Formula  Space group  System  Method  Volume [Å3/atom]
Pt$_{4}$Cu$_{3}$  R3  -1% strain applied along the [1-100] axis  PET-MAD-S 1.6 (machine-learned potential)  13.9